transition state in the aqueous oxidation of the Ge-H bond of Ge(SiH3)2(OH)-H (a cluster model of SiGe) by H2O2, 3 further explicit waters, etchant at 1 mol/L, one-step oxidation; at this point: Ge-O forms, H-O forms, Ge-H breaks, O-O breaks and 3 H transfers by B3LYP-D4/C-PCM => Ge–H distance to the leaving group 1.677 angstrom, imag. freq. (abs. value) 917 cm-1, length of the forming Ge–O bond 2.932 angstrom, angle between the forming bond and the leaving-group bond 13 degrees
gaseous GeH2(OH)⁻, singlet, anion of: dihydrido(hydroxo)germanium by ωB97X-D3(BJ) => distance from the germanium centre to a ligand hydrogen atom 1.630 angstrom, d(Ge–O) 1.901 angstrom, bond angle ∠(H–Ge–H) 91 degrees, θ(H–Ge–O) 97 degrees
third transition state in the aqueous cleavage of the Ge-H bond of GeF3-H by HF, 3 further explicit waters, etchant at 1 mol/L, associative path; at this point: Ge-H breaks and H transfer by B3LYP-D4/C-PCM => Ge–H distance to the leaving group 1.820 angstrom, imag. freq. (abs. value) 398 cm-1
gaseous GeH2Et2 by PBE0-D3(BJ) => Ge-H bond distance, center to ligand 1.536 angstrom, Ge-C bond distance, center to ligand 1.957 angstrom, IAO atomic charge at the Ge center 0.65 e, q_Bader(Ge), central atom 1.46 e
bimolecular gas-phase insertion step SiCl2 + GeH4 → GeH3SiHCl2 by ωB97X-D3(BJ) => r(Ge···H) in the product (cleaved bond) 3.27 angstrom, Ge–H Mayer bond order in the product (broken bond) 0.00, Ge-Si distance in the product (new bond) 2.36 angstrom, Mayer bond order between the newly bonded Ge and Si atoms in the product 0.96, Si-H distance in the product (new bond) 1.48 angstrom, Mayer bond order between the newly bonded Si and H atoms in the product 0.94
gaseous GeHCl2⁺, singlet, cation of: dichlorogermyl radical by ωB97X-D3(BJ) => d(Ge–H) 1.515 angstrom, distance from the germanium centre to a ligand chlorine atom 2.039 angstrom, bond angle ∠(Cl–Ge–Cl) 118 degrees, θ(Cl–Ge–H) 121 degrees
gaseous GeH2(iPr), name: dihydrido(isopropyl)germanium by ωB97X-D3(BJ) => distance from the germanium centre to a ligand hydrogen atom 1.549 angstrom, distance from the germanium centre to a ligand carbon atom 1.970 angstrom, θ(C–Ge–H) 111 degrees, bond angle ∠(H–Ge–H) 109 degrees
second transition state in the aqueous oxidation of the Ge-H bond of Ge(GeH3)F2-H (a cluster model of germanium) by H2O2, 3 further explicit waters, etchant at 1 mol/L, multistep oxidation; at this point: H-O forms, Ge-H breaks and O-O breaks by B3LYP-D4/C-PCM => Ge–H distance to the leaving group 1.617 angstrom, imag. freq. (abs. value) 738 cm-1
gaseous GeHFCl, name: chlorofluorogermyl radical by ωB97X-D3(BJ) => d(Ge–H) 1.553 angstrom, d(Ge–F) 1.740 angstrom, d(Ge–Cl) 2.141 angstrom, θ(Cl–Ge–F) 105 degrees, θ(Cl–Ge–H) 109 degrees, θ(F–Ge–H) 106 degrees
first transition state in the aqueous cleavage of the Ge-H bond of Ge(OH)3-H by OH⁻, 3 further explicit waters, etchant at 1 mol/L, associative path; at this point: Ge-O forms and H transfer by B3LYP-D4/C-PCM => Ge–H distance to the leaving group 1.530 angstrom, imag. freq. (abs. value) 592 cm-1, length of the forming Ge–O bond 2.254 angstrom, angle between the forming bond and the leaving-group bond 83 degrees
transition state in the aqueous cleavage of the Ge-H bond of GeH(GeH3)2-H (a cluster model of germanium) by H3PO4, 3 further explicit waters, etchant at 1 mol/L, direct path with no adduct; at this point: Ge-O forms, Ge-H breaks and 3 H transfers by B3LYP-D4/C-PCM => Ge–H distance to the leaving group 1.799 angstrom, imag. freq. (abs. value) 727 cm-1, length of the forming Ge–O bond 2.270 angstrom, angle between the forming bond and the leaving-group bond 171 degrees
gaseous GeHMe3 by PBE0-D3(BJ) => Ge-H bond distance, center to ligand 1.539 angstrom, Ge-C bond distance, center to ligand 1.950 angstrom, IAO atomic charge at the Ge center 0.86 e, q_Bader(Ge), central atom 1.55 e
the transition state in the aqueous cleavage of the Ge-H bond of Ge(GeH3)2(SiH3)-H (a cluster model of SiGe) by water, 3 further explicit waters, in pure water, direct path with no adduct; at this point: Ge-O forms, Ge-H breaks and 4 H transfers by B3LYP-D4/C-PCM => Ge–H distance to the leaving group 1.824 angstrom, imag. freq. (abs. value) 402 cm-1, length of the forming Ge–O bond 2.120 angstrom, angle between the forming bond and the leaving-group bond 172 degrees
transition state in the aqueous oxidation of the Ge-H bond of Ge(GeH3)2(OH)-H (a cluster model of germanium) by H2O2, 3 further explicit waters, etchant at 1 mol/L, one-step oxidation; at this point: Ge-O forms, H-O forms, Ge-H breaks, O-O breaks and H transfer by B3LYP-D4/C-PCM => Ge–H distance to the leaving group 1.668 angstrom, imag. freq. (abs. value) 910 cm-1, length of the forming Ge–O bond 2.936 angstrom, angle between the forming bond and the leaving-group bond 14 degrees
gaseous GeH3(iBu) by PBE0-D3(BJ) => Ge-H bond distance, center to ligand 1.531 angstrom, Ge-C bond distance, center to ligand 1.955 angstrom, IAO atomic charge at the Ge center 0.47 e, q_Bader(Ge), central atom 1.41 e
intermediate in the aqueous cleavage of the Ge-H bond of Ge(GeH3)3-H (a cluster model of germanium) by OH⁻, 3 further explicit waters, etchant at 1 mol/L, direct path with no adduct; at this point: with the bond broken and a new group on the center by B3LYP-D4/C-PCM => Ge–H distance to the leaving group 3.570 angstrom, Ge–O bond distance (new bond) 1.841 angstrom, angle subtended at the central atom by the added group and the leaving group 39 degrees
gaseous GeH2FCl, name: chlorofluorogermane by ωB97X-D3(BJ) => distance from the germanium centre to a ligand hydrogen atom 1.524 angstrom, d(Ge–F) 1.733 angstrom, d(Ge–Cl) 2.129 angstrom, θ(Cl–Ge–F) 106 degrees, θ(Cl–Ge–H) 109 degrees, θ(F–Ge–H) 107 degrees
gaseous GeH3(SiH3), name: (silyl)germane by ωB97X-D3(BJ) => distance from the germanium centre to a ligand hydrogen atom 1.535 angstrom, d(Ge–Si) 2.365 angstrom, bond angle ∠(H–Ge–H) 108 degrees, θ(H–Ge–Si) 111 degrees
transition state for gas-phase ligand exchange between GeH4 and Al(CH3)3 to give GeH3CH3 and AlH(CH3)2, singlet PES by ωB97X-D3(BJ) => r(Ge–H) for the bond being broken 1.81 angstrom, Mayer bond order of the breaking Ge–H bond 0.40, r(Al–C) for the bond being broken 2.10 angstrom, Mayer bond order of the breaking Al–C bond 0.64, length of the forming Ge–C bond 2.34 angstrom, MBO of the forming Ge–C bond 0.48
gaseous GeHCl⁻, doublet, anion of: chlorogermylene by ωB97X-D3(BJ) => d(Ge–H) 1.613 angstrom, d(Ge–Cl) 2.346 angstrom, θ(Cl–Ge–H) 93 degrees
first transition state in the aqueous cleavage of the Ge-H bond of Ge(GeH3)(OH)2-H (a cluster model of germanium) by HF, 3 further explicit waters, etchant at 1 mol/L, associative path; at this point: Ge-F forms and 2 H transfers by B3LYP-D4/C-PCM => Ge–H distance to the leaving group 1.533 angstrom, imag. freq. (abs. value) 657 cm-1, length of the forming Ge–F bond 2.274 angstrom, angle between the forming bond and the leaving-group bond 80 degrees
first intermediate in the aqueous cleavage of the Ge-H bond of GeH(SiH3)(OH)-H (a cluster model of SiGe) by F⁻, 3 further explicit waters, etchant at 1 mol/L, associative path; at this point: adduct by B3LYP-D4/C-PCM => Ge–H distance to the leaving group 1.534 angstrom, Ge–F bond distance (new bond) 2.197 angstrom, angle subtended at the central atom by the added group and the leaving group 84 degrees
gaseous GeH3(iPr) by PBE0-D3(BJ) => Ge-H bond distance, center to ligand 1.533 angstrom, Ge-C bond distance, center to ligand 1.962 angstrom, IAO atomic charge at the Ge center 0.47 e, q_Bader(Ge), central atom 1.40 e
second transition state in the aqueous oxidation of the Ge-H bond of GeH(GeH3)(OH)-H (a cluster model of germanium) by HO2⁻, 3 further explicit waters, etchant at 1 mol/L, multistep oxidation; at this point: H-O forms, Ge-H breaks and O-O breaks by B3LYP-D4/C-PCM => Ge–H distance to the leaving group 1.650 angstrom, imag. freq. (abs. value) 851 cm-1